Calculated properties

Formula	Symmetry	System	Functional	Result
tetragonal KCuWS₄	I-4, #82	-	r2SCAN	crystal density 3.88 g/cm^3; energy relative to competing phases -3 meV atom⁻¹; cohesive energy 4.36 eV per atom
triclinic BiAuSc₂O₆	P1, #1	-	r2SCAN+rVV10	crystal density 7.83 g/cm^3; energy relative to competing phases 35 meV atom⁻¹; cohesive energy 5.51 eV per atom
cubic TiMo₂Fe	F-43m, #216	double counting: fixed, kelvin: 600	PBEsol+DMFT at 600 K with a fixed double counting, paramagnetic	DMFT bandgap Eg in the PM phase 0.0 eV; DMFT quasiparticle mass enhancement m*/mb 1.30; Sommerfeld constant per formula unit calculated within DMFT 7.4 mJ/(mol K²); largest persistent on-site moment along one axis in the paramagnetic DMFT solution 0.40 μ_B; largest instantaneous local magnetic moment along one axis from DMFT 1.86 μ_B
orthorhombic BiRuTaO₇	Imma, #74	-	r2SCAN+rVV10	volume per atom 14.1 A^3/atom
monoclinic Y₂MgPdO₅	P2₁/m, #11	-	r2SCAN	net magnetic moment μ 0.00 μB/atom
monoclinic BaNi₂Cl₆	P2₁/c, #14	-	r2SCAN+U	net magnetic moment μ 0.00 μB/atom
triclinic Hf₃S₅	P-1, #2	-	r2SCAN+rVV10	formation energy -1.79 eV per atom
monoclinic ZnVTe₂	C2, #5	-	r2SCAN+rVV10	formation energy -0.32 eV per atom